Crystal & Symmetry & Theory & Average volume per atom [Å³/atom] \\
\hline
CuAg3Zn2 & C2/m & r²SCAN & 15.2 \\
monoclinic strontium tetrafluoroberyllate & No. 14 & r²SCAN & 12.7 \\